Task: estimate the DFT-r2SCAN result for CuAsF6 (R-3).
Answer: magnetization M 0.00 μ_B/atom

Q: What does r²SCAN+rVV10 give for LaZnSiSb (Imm2)?
A: The volumetric mass density is 6.25 g/cm³, the energy above the lowest-energy combination of other phases is 92 meV/atom, the cohesive energy per atom is 4.06 eV atom⁻¹ and the DOS at E_F is 0.24 per eV per atom.

Q: What does DFT-r2SCAN give for BaSiBi2 (P4/mmm)?
A: The average volume per atom is 33.8 Å³/atom.

Task: estimate the DFT-r2SCAN result for HfMn3N (Pm-3m).
Answer: average volume per atom 13.2 Å³/atom

Q: What does DFT-r2SCAN give for MnFe₂Al₂ (I4mm)?
A: The maximum atomic magnetic moment μ_max is 3.34 μ_B, the μ_0M is 1.41 T, the magnitude of the spin polarization at the Fermi level is 55 % and the energetic preference for ferromagnetism over the lowest-lying alternative ordering is 31 meV per magnetic atom.

Q: What does DFT-HSE06 give for Sr7Bi8Ru6O42 (P3)?
A: The computed E_g is 2.26 eV.

Q: What does r²SCAN+rVV10 give for YPt₂P₂ (I4/mmm) (ISPIN = 1)?
A: The formation energy is -0.91 eV atom⁻¹.

Q: What does r²SCAN+D4 give for α-gallium germanium telluride?
A: The B_0 is 31 GPa.

Q: What does DFT-r2SCAN give for Zn₃Fe₂SiS₈ (P2₁)?
A: The maximum atomic magnetic moment μ_max is 3.44 μ_B, the μ_0M is 0.00 T and the energetic preference for ferromagnetism over the lowest-lying alternative ordering is -443 meV per magnetic atom.

Q: What does DFT-r2SCAN give for AuGeN (P6₃cm)?
A: The computed E_g is 0.00 eV.

Q: What does r²SCAN+rVV10 give for Ni₂Au₂Se₅ (R3̄m)?
A: The volumetric mass density is 8.58 g/cm³, the energy above the lowest-energy combination of other phases is 117 meV/atom, the cohesive energy per atom is 3.57 eV atom⁻¹ and the DOS at E_F is 0.44 per eV per atom.

Q: What does DFT-r2SCAN give for VCrNi₂ (I4̄m2)?
A: The magnetization M is 0.83 μ_B/atom.

Task: estimate the r²SCAN+rVV10 result for YNiTiS₅ (P4/nmm).
Answer: volumetric mass density 3.90 g/cm³, energy above the lowest-energy combination of other phases 341 meV/atom, cohesive energy per atom 4.83 eV atom⁻¹ and DOS at E_F 0.38 per eV per atom

Q: What does DFT-r2SCAN give for YMoAlC (P1̄)?
A: The volumetric mass density is 5.71 g/cm³, the energy above the lowest-energy combination of other phases is 27 meV/atom, the cohesive energy per atom is 5.68 eV atom⁻¹ and the DOS at E_F is 0.53 per eV per atom.

Q: What does DFT-r2SCAN give for Li₄Pm₂TlAl (101̄4) (R3̄m)?
A: The surface energy is 0.94 J/m².

Task: estimate the DFT-r2SCAN result for W5AuBi (P3m1).
Answer: volumetric mass density 16.79 g/cm³, energy above the lowest-energy combination of other phases 45 meV/atom and DOS at E_F 0.43 per eV per atom

Task: estimate the DFT-r2SCAN result for the (101) surface of CoNiB (Ima2).
Answer: surface energy 2.61 J/m²

Task: estimate the r²SCAN+rVV10 result for CaAlC₂ (P1̄).
Answer: average volume per atom 13.1 Å³/atom

Task: estimate the DFT-r2SCAN result for the (10-13) surface of BaAgAs (P63/mmc).
Answer: surface energy 0.71 J/m²

Task: estimate the DFT-r2SCAN result for Sr₄ZnFeN₄ (C2/m).
Answer: magnetization M 0.00 μ_B/atom

Task: estimate the r²SCAN+rVV10 result for Bi₃GaTe₆ (R3̄m).
Answer: average volume per atom 33.2 Å³/atom

Task: estimate the DFT-r2SCAN result for Zr₃Si (P4₂/n).
Answer: magnetization M 0.00 μ_B/atom

Task: estimate the DFT-r2SCAN result for U2NiIr3 (P63/mmc).
Answer: average volume per atom 17.0 Å³/atom

Q: What does DFT-r2SCAN give for TaFe4Si (P63mc)?
A: The G-modulus is 113 GPa and the Young's modulus E is 286 GPa.

Task: estimate the DFT-r2SCAN result for CeBN (Cmcm).
Answer: B_0 156 GPa

Q: What does DFT-HSE06 give for Cs₁₂Ag₂S₅ (I4/mmm)?
A: The computed E_g is 1.51 eV.

Q: What does DFT-r2SCAN give for ScIn5O4 (P4/nmm)?
A: The magnetization M is 0.00 μ_B/atom.

Q: What does DFT-HSE06 give for Mg₂V₃O₈ (P6₃mc)?
A: The computed E_g (direct) is 2.41 eV, the volumetric mass density is 4.01 g/cm³ and the energy above the lowest-energy combination of other phases is 74 meV/atom.

Q: What does DFT-HSE06 give for Mg₂PdO₄ (Imma)?
A: The computed E_g is 2.46 eV.

Q: What does DFT-HSE06 give for Zn₂V₃O₈ (P6₃mc)?
A: The computed E_g (direct) is 2.41 eV, the volumetric mass density is 4.97 g/cm³ and the energy above the lowest-energy combination of other phases is 67 meV/atom.

Q: What does DFT-r2SCAN give for NaAg₂F₆ (C2/c)?
A: The B_0 is 47 GPa.

Task: estimate the DFT-r2SCAN result for Cu₂P₄S₁₁ (C2).
Answer: volumetric mass density 2.78 g/cm³, energy above the lowest-energy combination of other phases 24 meV/atom and cohesive energy per atom 3.41 eV atom⁻¹